Simulation summary

oxygen on a monolayer of Co on Ir(111) at -4.8% strain | BEEF-vdW (Quantum ESPRESSO, free layers: 2, layers: 4) | oxygen adsorption energy for the coverage step from 1/2 to 1 ML -1.68 eV
As substituting for Ge in plane 4 (site 3, 1 Ge and 3 Si neighbors) at the a-Ti0.50(Si,Ge)0.50/Si0.5Ge0.5 interface, sample 6 | r2SCAN (VASP, relaxed, k points: 4) | segregation energy E_seg from the bulk -0.58 eV | change in n-type Schottky barrier height -0.550 eV | excess volume introduced by the dopant 0.742 Å3